Computed values

At the r2SCAN+rVV10 level, monoclinic Cu(C4H4N2)(SCN) in P21 shows an elastic stiffness C46 of -2.8 GPa.
According to r2SCAN+rVV10, monoclinic C9H9ClO3 in P21 has an elastic stiffness C44 of 4.1 GPa, an elastic stiffness C55 of 10.1 GPa, an elastic stiffness C66 of 4.3 GPa, an elastic stiffness C15 of 1.4 GPa, an elastic stiffness C25 of -3.3 GPa and an elastic stiffness C35 of 2.7 GPa.